DFT results

Calculations on the (110) surface of IrNi3B2 [C2/m] (10.1 Å film) with r²SCAN yield a surface energy σ of 2.49 J/m^2.

Calculations on Ti₂AlN [R3m, #160] with HSE06 yield a mean density of states in a window of roughly ±0.4 eV centred on EF of 0.339 states/eV per atom.

With CAM-B3LYP, we obtain for Pd_Ti in LiNbO3-type zinc metatitanate (1-in-8 replacement) a computed max. energy gap near EF of 6.388 eV and a computed occupied-unoccupied gap of 6.388 eV. Experimentally, undoped ZnTiO3 (R-3) has a band gap of 3.1 eV.

With r2SCAN+SOC, we obtain for neutral Va_Rh in Rh₂ZnIn₅ [P4₂/m, #84] (relative to the pure elements, supercell of 32 atoms) (remark: doubtful: it includes the strain energy of another functional's geometry) a formation energy of 1.82 eV.

With r2SCAN+SOC, we obtain for a neutral Rh vacancy in Y2Rh3Si [P63/mmc] (36-atom cell, from the pure elements) (remark: doubtful: it includes the strain energy of another functional's geometry) a formation energy of 2.57 eV.

With PBEsol, we obtain for MgZn3S2TeSe [Pm] a bulk modulus B of 60 GPa.

Calculations on neutral Va_In in ZB indium monoarsenide (As-rich limit, 32-atom supercell) with MACE-MPA-0 (machine-learned potential) yield a formation energy of 1.35 eV.

With DD-PBE0, we obtain for neutral In_As (site 1 of 5) in In₂Ga₂BAs₅ [Cm, #8] (50-atom supercell) a computed max. energy gap near EF of 0.207 eV, a computed occupied-unoccupied gap of 0.000 eV, a net spin magnetization integrated over the cell of 0.000 μ_B and a maximum local spin moment of 0.000 μ_B.

Calculations on neutral Hᵢ in InGa₄N₅ [Cm, #8] (30-atom supercell) with HSE06 yield a computed max. energy gap near EF of 2.074 eV and a computed occupied-unoccupied gap of 0.000 eV. Experiment gives In0.20Ga0.80N (alloy, P63mc) a band gap of 2.4 eV (film, 298 K, n-type, corrected for Fermi energy using interpolated electron mass, resonant Raman scattering).

Calculations on ErAuSn [P6₃mc, #186] with HSE06 yield a net magnetic moment μ of 1.00 μ_B/atom.

Calculations on Ag_Ti in L12 TiPt₃ (1-in-8 replacement) with r2SCAN+rVV10 (remark: doubtful) yield a substitution energy E_sub of 2.40 eV.

With r²SCAN, we obtain for a neutral H interstitial in Ga2AlN3 [P-4m2] (48-atom cell, from the pure elements) a formation energy of 3.46 eV.

Calculations on CrGa₂AlO₆ [R3, #146] with MS0 yield a maximum local spin moment of 2.829 μ_B.

With LAK, we obtain for CdSbAsO₅ [P-1, #2] an electron band mass of 1.03 m_0.

With r²SCAN, we obtain for AgTlS2 [I-42d] a volume of 25.7 Å^3/atom.

With r²SCAN, we obtain for Ag substituting for Au (next to 12 Au) in RhAu7 [Fm-3m] (1 in 28) a length of lattice vector a of 8.162 angstrom, a doped-site bond distance d_avg, averaged over the 12 nearest neighbours of 2.879 angstrom and a ΔV_atom/V_atom of -0.079 %.